{"compound": "orthorhombic Y2Cu3In", "space_group": "#69", "method": "r²SCAN", "maximum ρλ over the transport axes [×10⁻¹⁶ Ω m²]": 13.7}